Mo2SrGe2C (P4/mmm) was studied in r²SCAN, where its quadrupole coupling size (Mo) equals 9.24 MHz, its highest NQR line (Mo) equals 2.58 MHz, its field gradient Vzz (Ge) equals 3.92 ×10²¹ V/m², its field gradient's asymmetry (Ge) equals 0.00, its quadrupole coupling size (Ge) equals 18.6 MHz and its highest NQR line (Ge) equals 3.09 MHz.